Simulation summary

PBEsol on HSE06 geometries gives Cr on Zr's site in monoclinic ZrO2 [P21/c] (charge -2, spin 2, about C1 symmetry) a net spin magnetization summed over all Cr sites of 3.58 electrons, a net spin magnetization summed over all O sites of 0.29 electrons and a net spin magnetization summed over all Zr sites of 0.13 electrons.
HSE06 hybrid DFT gives Cr at the Hf position in ordered Hf0.5Zr0.5O2 [#7] (polar orthorhombic phase, Hf/Zr in alternating (001) planes, q = -2, S = 2, approx. C1 symmetry) a net spin magnetization summed over all Cr sites of 3.73 electrons, a net spin magnetization summed over all Hf sites of 0.01 electrons, a net spin magnetization summed over all O sites of 0.23 electrons and a net spin magnetization summed over all Zr sites of 0.03 electrons.
PBEsol on HSE06 geometries gives Ga on Si's site next to interstitial Cr in diamond cubic Si [Fd-3m] (charge +1, spin 2, about Cs symmetry) a net spin magnetization summed over all Cr sites of 3.03 electrons, a net spin magnetization summed over all Ga sites of 0.02 electrons and a net spin magnetization summed over all Si sites of 0.95 electrons.